crystal	space group	system	theory	remark	CBM depth below vacuum [eV]
ordered Sn0.5Ge0.5Bi2Te4	Cm	two-dimensional crystal, 1L nanosheet	HSE06@PBE	doubtful	4.69